Simulation summary

oxygen vacancy with an added hydrogen atom near the interface of orthorhombic Hf0.5Zr0.5O2(100) deposited on amorphous Al2O3, distance from interface 1 into the amorphous Al2O3: 0.7 Å by r²SCAN (remark: one site in one model; a metastable level in HSE06; the passivant doesn't stay bonded at the defect; the same calculation in HSE06 missed its lab check) → trap energy above the o-Hf0.5Zr0.5O2 valence band maximum, +2/+1 transition 0.61 eV
V_O near the orthorhombic Hf0.5Zr0.5O2(100)/amorphous SiO2 interface, distance from interface 1 into the amorphous SiO2: 1.9 Å by r²SCAN (remark: one site in one model; a metastable level in HSE06; the defect moves or rebonds away from this site; a nearby site is lower; a lower state of another sort isn't counted; the same calculation in HSE06 missed its lab check) → trap energy above the o-Hf0.5Zr0.5O2 valence band maximum, +2/+1 transition 2.37 eV